{"compound": "Ga5AlAs6", "space_group": "Cm", "method": "PET-OMAD-S (machine-learned potential)", "bulk modulus [GPa]": 66}
{"compound": "BP", "space_group": "P-6m2", "method": "DFT (LDA)", "bulk modulus [GPa]": 73, "lab value": "BP (F-43m): bulk modulus = 173 GPa"}